{"compound": "KAgVF6", "space_group": "F-43m", "method": "DFT (PBEsol)", "density [g/cm³]": 3.465, "mean distance to the nearest neighbour [Å]": 2.035, "lattice constant a [Å]": 8.424, "mean distance from the Ag site to its 6 nearest neighbours [Å]": 2.360}
{"compound": "ZrW2TaSi8", "space_group": "C222", "method": "DFT (r2SCAN)", "density [g/cm³]": 8.216, "mean distance to the nearest neighbour [Å]": 2.520, "lattice constant a [Å]": 4.736, "lattice constant b [Å]": 8.570, "lattice constant c [Å]": 8.610, "mean distance from the W site to its 14 nearest neighbours [Å]": 2.874}
{"compound": "BiMnO₃ (bismuth manganite)", "space_group": "C2/m", "method": "rev-vdW-DF2", "density [g/cm³]": 7.224, "mean distance to the nearest neighbour [Å]": 1.950, "lattice constant a [Å]": 5.242, "lattice constant b [Å]": 8.658, "lattice constant c [Å]": 6.715, "β of the conventional cell [°]": 109.8, "measured": "BiMnO3 (perovskite): density 8.43 g/cm³ (from unit-cell volume)"}
{"compound": "Mg₄Cu₃O₇", "space_group": "R-3m", "method": "DFT (r2SCAN)", "density [g/cm³]": 5.122, "mean distance to the nearest neighbour [Å]": 2.091, "lattice constant a [Å]": 2.973, "lattice constant c [Å]": 50.79, "mean distance from the Cu site to its 6 nearest neighbours [Å]": 2.103}
{"compound": "PdRu₃Si₄", "space_group": "Amm2", "method": "DFT (PBEsol)", "density [g/cm³]": 8.205, "mean distance to the nearest neighbour [Å]": 2.425, "lattice constant a [Å]": 2.907, "lattice constant b [Å]": 7.007, "lattice constant c [Å]": 10.37, "mean distance from the Ru site to its 6 nearest neighbours [Å]": 2.482}
{"compound": "Au3Ag3In2", "space_group": "Pmm2", "method": "DFT (PBEsol)", "density [g/cm³]": 13.08, "mean distance to the nearest neighbour [Å]": 2.861, "lattice constant a [Å]": 3.014, "lattice constant b [Å]": 9.245, "lattice constant c [Å]": 5.213, "mean distance from the In site to its 12 nearest neighbours [Å]": 2.971}
{"compound": "K₂TeCl₃I₃", "space_group": "R3m", "method": "DFT (PBEsol)", "density [g/cm³]": 3.423, "mean distance to the nearest neighbour [Å]": 2.891, "lattice constant a [Å]": 7.939, "lattice constant c [Å]": 18.47, "mean distance from the K site to its 12 nearest neighbours [Å]": 3.897}
{"compound": "Fe3CoB2", "space_group": "Fmm2", "method": "DFT (PBEsol)", "density [g/cm³]": 8.025, "mean distance to the nearest neighbour [Å]": 2.109, "lattice constant a [Å]": 4.151, "lattice constant b [Å]": 6.997, "lattice constant c [Å]": 7.070, "mean distance from the Co site to its 15 nearest neighbours [Å]": 2.446}
{"compound": "Pb₂TiSiO₆", "space_group": "Fm-3m", "method": "DFT (PBEsol)", "density [g/cm³]": 8.819, "mean distance to the nearest neighbour [Å]": 2.014, "lattice constant a [Å]": 7.615, "mean distance from the Si site to its 6 nearest neighbours [Å]": 1.825}
{"compound": "InGa₂N₃", "space_group": "C222", "method": "DFT (r2SCAN)", "density [g/cm³]": 6.470, "mean distance to the nearest neighbour [Å]": 1.991, "lattice constant a [Å]": 4.661, "lattice constant b [Å]": 13.95, "lattice constant c [Å]": 4.677}
{"compound": "HfNb₃Si₄", "space_group": "Pmmn", "method": "DFT (PBEsol)", "density [g/cm³]": 7.442, "mean distance to the nearest neighbour [Å]": 2.595, "lattice constant a [Å]": 3.590, "lattice constant b [Å]": 7.507, "lattice constant c [Å]": 9.433, "mean distance from the Nb site to its first shell of neighbours [Å]": 2.821}
{"compound": "Cs₅RbF₆", "space_group": "P-3m1", "method": "DFT (PBEsol)", "density [g/cm³]": 4.662, "mean distance to the nearest neighbour [Å]": 2.940, "lattice constant a [Å]": 4.167, "lattice constant c [Å]": 20.46, "mean distance from the F site to its 6 nearest neighbours [Å]": 2.950}
{"compound": "TaVS₅", "space_group": "P2/m", "method": "DFT (PBEsol)", "density [g/cm³]": 4.640, "mean distance to the nearest neighbour [Å]": 2.290, "lattice constant a [Å]": 4.616, "lattice constant b [Å]": 4.118, "lattice constant c [Å]": 14.77, "β of the conventional cell [°]": 91.00}
{"compound": "ordered Sc₀.₅Ga₀.₅N", "space_group": "P4/mmm", "method": "DFT (PBEsol)", "density [g/cm³]": 5.681, "mean distance to the nearest neighbour [Å]": 2.179, "lattice constant a [Å]": 3.082, "lattice constant c [Å]": 4.392, "mean distance from the Ga site to its 6 nearest neighbours [Å]": 2.185}
{"compound": "HfNbC2", "space_group": "R-3m", "method": "DFT (PBE)", "density [g/cm³]": 10.33, "mean distance to the nearest neighbour [Å]": 2.268, "lattice constant a [Å]": 3.222, "lattice constant c [Å]": 15.85, "mean distance from the Hf site to its 6 nearest neighbours [Å]": 2.308}
{"compound": "PbFe₂SnO₆", "space_group": "P4/mmm", "method": "DFT (PBEsol)", "density [g/cm³]": 8.069, "mean distance to the nearest neighbour [Å]": 2.055, "lattice constant a [Å]": 5.368, "lattice constant c [Å]": 3.811, "mean distance from the Fe site to its 6 nearest neighbours [Å]": 1.901}
{"compound": "W₃GaN", "space_group": "Pm-3m", "method": "DFT (PBEsol)", "density [g/cm³]": 15.53, "mean distance to the nearest neighbour [Å]": 2.209, "lattice constant a [Å]": 4.081, "mean distance from the W site to its 2 nearest neighbours [Å]": 2.040}
{"compound": "Al₂PN", "space_group": "P-4m2", "method": "DFT (PBE)", "density [g/cm³]": 2.725, "mean distance to the nearest neighbour [Å]": 2.075, "lattice constant a [Å]": 3.502, "lattice constant c [Å]": 4.915, "mean distance from the Al site to its 4 nearest neighbours [Å]": 2.150}
{"compound": "CuBiCl4", "space_group": "C2/m", "method": "PBE+D3(BJ)", "density [g/cm³]": 4.547, "mean distance to the nearest neighbour [Å]": 2.623, "lattice constant a [Å]": 11.90, "lattice constant b [Å]": 3.826, "lattice constant c [Å]": 6.695, "β of the conventional cell [°]": 96.77}
{"compound": "zincblende zinc sulfide", "method": "DFT-LDA", "density [g/cm³]": 4.331, "mean distance to the nearest neighbour [Å]": 2.298, "lattice constant a [Å]": 5.307, "mean distance from the S site to its 4 nearest neighbours [Å]": 2.298, "measured": "density 4.09 g/cm³ (β, 300 K), a = 5.41 Å (cubic, 300 K)"}
{"compound": "YAlB2N4", "space_group": "R3m", "method": "DFT (PBEsol)", "density [g/cm³]": 4.234, "mean distance to the nearest neighbour [Å]": 1.702, "lattice constant a [Å]": 2.942, "lattice constant c [Å]": 30.38, "mean distance from the Y site to its 4 nearest neighbours [Å]": 2.127}
{"compound": "Ca₂AsCl", "space_group": "P3m1", "method": "DFT (PBEsol)", "density [g/cm³]": 2.717, "mean distance to the nearest neighbour [Å]": 2.810, "lattice constant a [Å]": 4.313, "lattice constant c [Å]": 7.229, "mean distance from the As site to its 6 nearest neighbours [Å]": 2.882}
{"compound": "Ga₅BN₄Sb₂", "space_group": "P3m1", "method": "DFT (r2SCAN)", "density [g/cm³]": 5.920, "mean distance to the nearest neighbour [Å]": 1.968, "lattice constant a [Å]": 3.246, "lattice constant c [Å]": 20.25, "mean distance from the Sb site to its first shell of neighbours [Å]": 2.723}
{"compound": "cubic perovskite lanthanum scandate", "method": "DFT (PBEsol)", "density [g/cm³]": 5.907, "mean distance to the nearest neighbour [Å]": 2.179, "lattice constant a [Å]": 4.025, "shortest distance from Sc to another atom [Å]": 2.012, "measured": "LaScO3 (perovskite, Pnma): density 5.786 g/cm³ (from unit-cell volume)"}
{"compound": "W2SiGeO8", "space_group": "Pm", "method": "DFT (PBE)", "density [g/cm³]": 8.157, "mean distance to the nearest neighbour [Å]": 1.873, "lattice constant a [Å]": 4.685, "lattice constant b [Å]": 2.749, "lattice constant c [Å]": 9.426, "β of the conventional cell [°]": 90.32}
{"compound": "Li₂PbNb₂O₇", "space_group": "I4/mmm", "method": "DFT (PBEsol)", "density [g/cm³]": 6.113, "mean distance to the nearest neighbour [Å]": 2.031, "lattice constant a [Å]": 3.960, "lattice constant c [Å]": 17.98, "mean distance from the Pb site to its 12 nearest neighbours [Å]": 2.785}
{"compound": "SrMgHfZrO₆", "space_group": "Pmm2", "method": "DFT (PBEsol)", "density [g/cm³]": 5.664, "mean distance to the nearest neighbour [Å]": 2.083, "lattice constant a [Å]": 5.781, "lattice constant b [Å]": 5.786, "lattice constant c [Å]": 4.186, "mean distance from the Zr site to its 5 nearest neighbours [Å]": 2.053}
{"compound": "TiTaN₂", "space_group": "P4/mmm", "method": "DFT (PBE)", "density [g/cm³]": 10.43, "mean distance to the nearest neighbour [Å]": 2.162, "lattice constant a [Å]": 3.075, "lattice constant c [Å]": 4.324, "shortest distance from Ti to another atom [Å]": 2.162}
{"compound": "AgCo₃InBi", "space_group": "P-6m2", "method": "DFT (PBE)", "density [g/cm³]": 10.26, "mean distance to the nearest neighbour [Å]": 2.626, "lattice constant a [Å]": 4.521, "lattice constant c [Å]": 5.561, "mean distance from the Co site to its first shell of neighbours [Å]": 2.818}
{"compound": "HfSn₃S₈", "space_group": "R-3m", "method": "DFT (PBE)", "density [g/cm³]": 4.512, "mean distance to the nearest neighbour [Å]": 2.585, "lattice constant a [Å]": 7.464, "lattice constant c [Å]": 18.10, "mean distance from the Hf site to its 6 nearest neighbours [Å]": 2.577}
{"compound": "Pd2CoPtGe4", "space_group": "Pm", "method": "DFT (PBEsol)", "density [g/cm³]": 10.42, "mean distance to the nearest neighbour [Å]": 2.419, "lattice constant a [Å]": 5.607, "lattice constant b [Å]": 3.522, "lattice constant c [Å]": 6.109, "β of the conventional cell [°]": 90.16}
{"compound": "PtIn2", "space_group": "Fm-3m", "system": "+2% biaxial strain in the (001) plane", "method": "DFT (PBEsol)", "density [g/cm³]": 10.72, "mean distance to the nearest neighbour [Å]": 2.776, "shortest distance from Pt to its first shell of neighbours [Å]": 2.776, "longest distance from Pt to its first shell of neighbours [Å]": 2.776, "strain normal to the (001) plane [%]": -2.258, "measured": "unstrained PtIn2 (damiaoite, Fm-3m): density 10.94 g/cm³"}